Calculated properties

| formula | system | method | remark | ZPE correction to the forward barrier (H) [eV] | ΔE_ZPE‡ (forward, D) [eV] | ZPE(transition state) − ZPE(final state) for hydrogen [eV] | change in reverse barrier height due to zero-point energy, D case [eV] | ZPE correction to the reaction energy (H) [eV] | ZPE(final state) − ZPE(initial state), D isotope [eV] |
|---|---|---|---|---|---|---|---|---|---|
| a Si dangling bond (backed by three Si) near the interface of HfO2 on Si(001) | 0.6 Å into the Si from interface 1, the upper (001) face of Si against HfO2, total charge 0, reaction: Si-H + H′2 → Si-H′ + HH′ | r2SCAN meta-GGA | one path at one site in one model; an end point may not be fully relaxed; more than one step, with one saddle converged; only H's modes are counted; the same calculation in HSE06 missed its lab check | -0.107 | -0.076 | -0.077 | -0.055 | -0.030 | -0.021 |